[GAM] rhombohedral BiAgSeTe (space group R-3m): electron effective mass m* = 0.14 m_0
[r2SCAN-L] monoclinic C6H16I2N2Pd (space group C2/c), at 1 GPa: electron effective mass m* = 1.13 m_0
[DFT (PBEsol)] LuBiH2O2S2 (space group Pm): electron effective mass m* = 0.58 m_0
[r2SCAN meta-GGA] Ag3TeSe3Br (space group R3m): electron effective mass m* = 0.20 m_0
[TASK] trigonal Hf2SnS5Se (space group P3m1), +3% biaxial strain in the (0001) plane, other dimensions held: electron effective mass m* = 0.63 m_0
[r2SCAN meta-GGA] Cu6TaVTe8 (space group P-4m2), +2% biaxial strain in the (110) plane: electron effective mass m* = 1.27 m_0
[HSE06 hybrid DFT] cubic NaAg3HfTe4 (space group P-43m): electron effective mass m* = 1.03 m_0
[DFT (PBEsol)] rhombohedral Ca6MoWO12 (space group R-3), +3% uniaxial strain along [11-20], other dimensions held (remark: doubtful): electron effective mass m* = 2.23 m_0
[DFT (PBEsol)] tetragonal La2Bi4O8BrCl (space group I4/mmm): electron effective mass m* = 0.26 m_0
[r2SCAN+SOC] rhombohedral Be2Zn3S3Te2 (space group R3m), +5.4% shear strain between [0001] and [1-100]: electron effective mass m* = 0.23 m_0
[HSE06+D3] PbRuO3 (space group P21/m), at 4 GPa (remark: doubtful): electron effective mass m* = 1.15 m_0
[r2SCAN meta-GGA] orthorhombic RbScGaF7 (space group Imma): electron effective mass m* = 0.75 m_0